{"compound": "F-terminated amorphous HfO2 (6.7 F nm⁻²)", "system": "surface Hf atom (bonded to 4 O and 2 F, and to O of the adsorbate; 3.3 Å below the adsorbate-free surface's top heavy atom) beside intact adsorbed H2O2, coverage = 0.84/nm2", "method": "PBEsol ΔSCF on r2SCAN+rVV10 geometries", "remark": "its lab check passed, but had no case like this; one small patch, and a learned potential made the glass; the surface is metastable, as it has a lower form; a bond of the surface opens; less sure for a transition metal in a compound", "Hf 4f7/2 chemical shift referenced to the substrate's own Hf 4f7/2 line [eV]": 0.77}